DFT results

With r2SCAN, we obtain for an O atom (bonded to 1 In, 1 Ga and 2 Zn; to 2 In, 1 Ga and 1 Zn without the defect; 2.69 Å from the defect) at interstitial H (charge -1; as a hydroxyl; nearest metals Zn at 2.4 Å, Ga at 2.7 Å, In at 2.8 Å, In at 2.9 Å and Zn at 3.3 Å) in am-InGaZnO4 (remark: such values missed their lab check; a learned potential made the glass; metals trap two of the electrons, and in HSE06 such forms are almost never as stable as charge +1; includes a lasting rearrangement of the glass) an oxygen-17 quadrupolar coupling C_Q of -3.04 MHz and a quadrupole asymmetry parameter η of 0.29.